compound  system  theory  remark  free energy of activation ΔG_act (25 °C, max. rise from reactants or any prior minimum) [kJ mol⁻¹]  base-10 logarithm of the per-bond Eyring rate in s⁻¹ at 25 °C and an etchant concentration of 1 mol L⁻¹
the aqueous cleavage of the Si-Si bond of SiH2(SiH3)-SiH3 (a cluster model of silicon) by water (helped by HF)  3 further explicit waters, etchant at 1 mol/L, direct path with no adduct  PBE0-D3(BJ)/SMD//B3LYP-D4  this method missed its lab check  142.7  -12.2